| formula | space group | case | method | calculated band gap [eV] | measured |
|---|---|---|---|---|---|
| cobaltous chloride (CoCl$_{2}$) | - | ultrathin sheet, uniaxial strain ε$_{xx}$ = -0.75%, x ∥ shortest lattice vector | HSE03 | 3.56 | - |
| InAlO$_{3}$ | R32 | (10$\bar{1}$0) in-plane biaxial strain of +1% | HSE06@PBE | 4.14 | - |
| Hf$_{3}$CN$_{2}$ | Immm | lattice fixed to that of Ti$_{3}$CN$_{2}$ | SCAN | 0.00 | - |
| Cs$_{2}$Pb$_{2}$Cl$_{5}$Br | Cmmm | - | DFT (PBEsol) | 1.78 | - |
| Li$_{2}$AuP | Cmcm | - | PBE+D3(BJ) | 0.00 | - |
| 33R-carborundum | - | +3% axial strain in the [11$\bar{2}$0] direction | GFN1-xTB (tight binding) | 2.12 | unstrained SiC (33R, R3m): band gap 3.0 eV |
| Sb$_{4}$Se$_{5}$S | - | ultrathin sheet, uniaxial strain of +0.8% in the sheet plane, transverse to the shortest primitive vector | DFT (PBEsol) | 0.94 | - |
| K3SbS4 | I-43m | - | B3LYP | 3.65 | - |
| Si$_{3}$GeN$_{4}$SeO | P1 | (100) in-plane biaxial strain of -0.75% | PBE0@PBE | 5.69 | - |
| MnZnS$_{2}$ | Cm | - | DFT (PBE) | 1.41 | - |
| CoPd | P3m1 | magnetic ordering: ferromagnetic | DFT (r2SCAN) | 0.00 | Pd0.5Co0.5 (alloy): band gap 0 eV (metallic, no gap) |
| zinc-blende CdTe | F-43m | +1% uniaxial strain along [001] | GW (G0W0@PBE) | 1.24 | unstrained CdTe (cubic, F-43m): band gap 1.44 eV (direct) |